compound  symmetry  case  theory  remark  result
single Ir adatom on fcc Co(111)  -  -  transition-state theory on r2SCAN+rVV10 with RPBE's prefactor  this method missed its lab check on barriers; only a scale, as the barrier is under 3 kT  adatom hop rate per path along the easy diffusion direction at 25 °C 7.2e+11 s⁻¹; adatom hop rate per path along the easy diffusion direction at 100 °C 8.7e+11 s⁻¹; adatom hop rate per path along the easy diffusion direction at 250 °C 1.1e+12 s⁻¹; adatom hop rate per path along the easy diffusion direction at 400 °C 1.2e+12 s⁻¹
gas-phase reaction ZrBr4 + H2S → ZrBr3(SH) + HBr  -  -  transition-state theory on ωB97M-V//PBE0-D3(BJ)  not checked against measurements; the barrier from the reactants' complex may be much higher  base-10 logarithm of the per-molecule reaction rate in s⁻¹ at 200 °C and p(co-reactant) = 100 Pa -4.4; base-10 logarithm of the per-molecule reaction rate in s⁻¹ at 300 °C and p(co-reactant) = 100 Pa -3.0; base-10 logarithm of the per-molecule reaction rate in s⁻¹ at 400 °C and p(co-reactant) = 100 Pa -2.0
α-cristobalite SiO2(101) (4.9 single silanols per nm²) with adsorbed VOCl3  -  adsorbed as the whole molecule, 0.61 per square nanometre  r2SCAN+rVV10  -  net Bader charge of the adsorbate -0.05 e; vacuum level shift upon adsorption 0.19 eV
the (33-61) twin boundary in WC-type WC  -  -  PBEsol + Landauer transport  the same calculation in r2SCAN missed its lab check on pure metals' clean boundaries  resistance-area product 9.47 fΩ m²; average electron reflection coefficient 74.1 %; conductance per area from the Landauer formula 0.07826 ×10¹⁵ S/m²
bare W(110)  -  reaction Hf(NMe2)4 → C8H23HfN4* + H* (by C-H scission; Hf(NMe2)4 = tetrakis(dimethylamido)hafnium) at a full inhibitor layer of butylamine (bound by BuNH2 → C4H10N* + ½ H2; 6.1 per nm²), 1.48 nm² cell, gas at 10 Pa  transition-state theory on optB88-vdW//r2SCAN+rVV10  not checked against measurements; from a constrained structure, not a true saddle; the final products' energy is unknown; the inhibitors move aside, over an unknown barrier; with estimated vibrations  log10(r_net / s⁻¹) per site at 150 °C, competing reactions neglected -82.3; log10(r_net / s⁻¹) per site at 250 °C, competing reactions neglected -67.9; log10(r_net / s⁻¹) per site at 350 °C, competing reactions neglected -58.1
gas-phase reaction MoOF4 + NH3 → MoOF3(NH2) + HF  -  -  transition-state theory on ωB97M(2)//PBE0-D3(BJ)  not checked against measurements; the barrier from the reactants' complex may be much higher  base-10 logarithm of the per-molecule reaction rate in s⁻¹ at 200 °C and p(co-reactant) = 100 Pa -6.1; base-10 logarithm of the per-molecule reaction rate in s⁻¹ at 300 °C and p(co-reactant) = 100 Pa -4.6; base-10 logarithm of the per-molecule reaction rate in s⁻¹ at 400 °C and p(co-reactant) = 100 Pa -3.5
zinc-blende GaAs  F-43m  K on Ga's site, charge -2, K relaxed off the site, no free-carrier scattering, 1e20 defects/cm³  HSE06 (partly with r2SCAN force constants) + T-matrix and Boltzmann transport  the same calculation in r2SCAN missed its lab check on dopants that give free carriers; the defect's scattering is probably a little low; from a small supercell, whose images affect the defect strongly; rough, as an atom is too loosely held to be harmonic  average inverse phonon lifetime due to defects at 0.5 THz 0.22 ns⁻¹; average inverse phonon lifetime due to defects at 1 THz 12 ns⁻¹; average inverse phonon lifetime due to defects at 1.5 THz 86 ns⁻¹; average inverse phonon lifetime due to defects at 2 THz 110 ns⁻¹; average inverse phonon lifetime due to defects at 3 THz 78 ns⁻¹; average inverse phonon lifetime due to defects at 4 THz 21 ns⁻¹
O(2×2)/Ru(0001) surface with hcp-site O at 1/4 ML coverage  -  surface O atom (bonded to 3 Ru, and to Al of the adsorbate; 0.2 Å above the adsorbate-free surface's top heavy atom) beside reacted AlMe3 (split into C2H6Al (on O and Ru) and CH3 (on Ru)), adsorbed at an areal density of 0.99/nm²  r2SCAN+rVV10  other products may be lower  min. O-Ru bond distance 2.07 Å; longest O-Ru bond distance 2.14 Å; O(surface)-Al(adsorbate) bond distance 1.84 Å